| Formula | Case | Functional | Remark | Mean formation energy per adsorbate (0.6 per nm², against Mo(s), CH4(g) and H2(g)) [eV] | Mean formation energy per adsorbate (1.9 per nm², against Mo(s), CH4(g) and H2(g)) [eV] | Mean formation energy per adsorbate (3.1 per nm², against Mo(s), CH4(g) and H2(g)) [eV] | Mean formation energy per adsorbate (3.7 per nm², against Mo(s), CH4(g) and H2(g)) [eV] | Mean formation energy per adsorbate (4.3 per nm², against Mo(s), CH4(g) and H2(g)) [eV] | Mean formation energy per adsorbate (4.9 per nm², against Mo(s), CH4(g) and H2(g)) [eV] |
|---|---|---|---|---|---|---|---|---|---|
| adlayer of MoCp on Mo/N-terminated β-Mo2N(001) | lateral cell area: 1.62 nm² | RPBE//rev-vdW-DF2 | not checked against measurements | 6.34 | 6.39 | 6.52 | 6.68 | 7.12 | 7.44 |